DFT results

Li4P2S6 [P-3m1, No. 164], free holes by HSE06+SOC -> peak relaxation-time-normalized power factor at 300 K 7.9 ×10¹⁰ W/(m K² s), peak relaxation-time-normalized power factor at 600 K 18 ×10¹⁰ W/(m K² s), peak relaxation-time-normalized power factor at 900 K 23 ×10¹⁰ W/(m K² s)
CuFeCr4Se8 [F-43m, No. 216] by r2SCAN meta-GGA -> single-axis rms displacement u_rms (Cu, 0 K) 0.048 Å, single-axis rms displacement u_rms (Fe, 0 K) 0.044 Å, single-axis rms displacement u_rms (Cr, 0 K) 0.043 Å, single-axis rms displacement u_rms (Se, 0 K) 0.040 Å
Cs2CoSiO4 [Cmc21, No. 36] by r²SCAN+U and HSE06 -> frequency ω of the strongest infrared-active mode 893 cm^-1, IR intensity of the most intense mode 1181 km/mol, ΣI_IR 4097 km/mol, wavenumber of the highest-lying longitudinal polar phonon 973 cm^-1
La2Te4SeS [Amm2, No. 38], T = 300 K by r²SCAN+rVV10 -> median mean free path of heat carriers 12 nm, median speed of heat-carrying phonons 1.9 km/s, median phonon scattering time for heat-carrying modes 5.7 ps
BaZnCr2O8 [R-3] by r2SCAN meta-GGA -> ω_max 992 cm^-1, highest zone-centre LO frequency 988 cm^-1, ⟨ω_ph⟩ 389 cm^-1, equivalent Debye temperature for the first phonon frequency moment 746 K, maximum phonon gap 427 cm^-1, phonon zero-point energy E_ZP 72.3 meV per atom
LaPdAs [P63/mmc] by r2SCAN meta-GGA (remark: without LO-TO splitting) -> top zone-centre optical mode 200 cm^-1
CsAuO [I4/mmm], at 300 K by r²SCAN+rVV10 -> size of cubic forces relative to harmonic forces in per cent for classical thermal motion 23, percentage contribution of four-phonon processes to the scattering of heat-carrying phonons 9, percentage contribution of tunneling to thermal conductivity 7
AgBi(SO4)2 [R-3, No. 148], electrons in the conduction band by r²SCAN+SOC -> thermopower at 300 K for a doping level of 1e+18 cm⁻³ -560 μV K⁻¹, thermopower at 300 K for a doping level of 1e+19 cm⁻³ -363 μV K⁻¹, thermopower at 300 K for a doping level of 1e+20 cm⁻³ -180 μV K⁻¹, thermopower at 300 K for a doping level of 1e+21 cm⁻³ -52 μV K⁻¹
Nd4FeOS6 [P63mc, No. 186] by r2SCAN meta-GGA (remark: without LO-TO splitting) -> top zone-centre optical mode 417 cm^-1
AgInTe2 [Pna21], electrons by HSE06+SOC -> max. power factor/τ (Seebeck magnitude ≥ 100 μV/K, T = 900 K) 5.4 ×10¹⁰ W/(m K² s)
WGe2 [I4/mmm, No. 139], T = 300 K by r2SCAN meta-GGA -> frequency ω at which the normalized cumulative κ_L reaches 50% 113 cm^-1, frequency ω at which the normalized cumulative κ_L reaches 90% 193 cm^-1
Cs2SnI6 [Fm-3m] by HSE06+SOC -> electrical conductivity per relaxation time σ/τ of the undoped material at 600 K 0.0090 ×10¹⁸ per Ω m s, electrical conductivity per relaxation time σ/τ of the undoped material at 900 K 0.13 ×10¹⁸ per Ω m s
ordered Cd0.75Zn0.25O [Pmn21, No. 31] by HSE06+SOC -> σ_a/τ (undoped, 900 K) 0.0028 ×10¹⁸ per Ω m s, undoped electrical conductivity over relaxation time along the b axis at 900 K 0.0029 ×10¹⁸ per Ω m s, undoped electrical conductivity over relaxation time along the c axis at 900 K 0.0027 ×10¹⁸ per Ω m s
BaYCuSe3 [Cmcm, No. 63], free holes by r²SCAN+SOC (remark: The undoped crystal's own electrons and holes change the coefficient by 10 μV/K or more up to 10¹⁸ per cm³ at 900 K, and the second set's often at heavier doping and lower temperature too. Those values hang on the gap, and on giving electrons and holes the same relaxation time. r2SCAN usually makes a gap too narrow. HSE06 gives these bands a gap of 1.68 eV) -> thermopower at 600 K for a doping level of 1e+18 cm⁻³ 584 μV K⁻¹, thermopower at 600 K for a doping level of 1e+19 cm⁻³ 388 μV K⁻¹, thermopower at 600 K for a doping level of 1e+20 cm⁻³ 212 μV K⁻¹, thermopower at 600 K for a doping level of 1e+21 cm⁻³ 87 μV K⁻¹
PbC4NH5S2 [P-1, No. 2] by r²SCAN+rVV10 -> single-axis rms displacement u_rms (N, 0 K) 0.077 Å, single-axis rms displacement u_rms (H, 0 K) 0.141 Å, single-axis rms displacement u_rms (Pb, 0 K) 0.041 Å, single-axis rms displacement u_rms (C, 0 K) 0.063 Å, single-axis rms displacement u_rms (S, 0 K) 0.057 Å
KCrV2O7 [P2/c] by r²SCAN+U -> average phonon frequency of the K atoms 109 cm^-1, average phonon frequency of the Cr atoms 313 cm^-1, average phonon frequency of the V atoms 366 cm^-1, average phonon frequency of the O atoms 462 cm^-1
Ba2ZrSnO6 [Fm-3m, No. 225] by r2SCAN meta-GGA -> single-axis rms displacement u_rms (Ba, 298 K) 0.078 Å, single-axis rms displacement u_rms (Zr, 298 K) 0.054 Å, single-axis rms displacement u_rms (Sn, 298 K) 0.050 Å, single-axis rms displacement u_rms (O, 298 K) 0.088 Å
SrV2O6 [Pnma, No. 62], electrons in the conduction band by HSE06+SOC (remark: The electrons are so heavy that they may hop rather than move in bands, which the calculation assumes) -> peak relaxation-time-normalized power factor at 300 K 18 ×10¹⁰ W/(m K² s), peak relaxation-time-normalized power factor at 600 K 27 ×10¹⁰ W/(m K² s), peak relaxation-time-normalized power factor at 900 K 29 ×10¹⁰ W/(m K² s)
Ca4Hf4O11 [Pm] by r2SCAN meta-GGA -> ε_∞ 5.19, ionic permittivity 28.7, optical index n 2.28, optical birefringence 0.080, reflectance R (hν < E_g) 0.152, electronic polarizability 35.4 Å³ per formula unit
Sr2Fe2OSe2F2 [I4/mmm, No. 139] by r2SCAN meta-GGA -> cell volume per atom 17.2 A^3/atom
AlB2-type TiB2 [P6/mmm, No. 191], electrons in the conduction band by r²SCAN+SOC (remark: The undoped crystal's own electrons and holes change the coefficient by 10 μV/K or more up to 10²¹ per cm³ at 300 K, up to 10²¹ at 600 K and up to 10²¹ at 900 K, and the second set's often at heavier doping and lower temperature too. Those values hang on the overlap, and on giving electrons and holes the same relaxation time. r2SCAN can close a real gap) -> peak relaxation-time-normalized power factor at 300 K 9.0 ×10¹⁰ W/(m K² s), peak relaxation-time-normalized power factor at 600 K 35 ×10¹⁰ W/(m K² s), peak relaxation-time-normalized power factor at 900 K 68 ×10¹⁰ W/(m K² s)
Ba2ZnSbP [P21/m, No. 11] by r2SCAN meta-GGA -> slope of E_g(T) at 300 K from lattice expansion alone 0.16 meV/K, lattice expansion contribution to the zero-point renormalization of the band gap 15 meV, ΔE_g(300 K) from thermal expansion (incl. zero-point) 53 meV
Na5Dy4Si4O16F [I-4, No. 82] by r2SCAN meta-GGA (remark: signs depend on the cell's orientation) -> d14 -1.1 pC/N, d15 -0.2 pC/N, d31 -3.1 pC/N, d36 -3.6 pC/N
double perovskite Sr2FeIrO6 [C2/m] by r²SCAN+U (remark: has imaginary modes; may be too low, without LO-TO splitting) -> ω_max 765 cm^-1